Within HSE06, cubic B12Sc is found to have a near-Fermi-level density of states (DOS, window half-width ≈ 0.4 eV) of 0.068 states/eV per atom.